Simulation summary

Ga₇As₄Sb₃ (R3m, #160) (P = 2 GPa) was studied in GGA-PBEsol, where its softest optical mode frequency at q = 0 (negative if unstable) equals 28.64 1/cm.
Within HSE, Ag2HgSnSe2S2 (C2) is found to have an atomic volume of 26.5 Å^3/atom.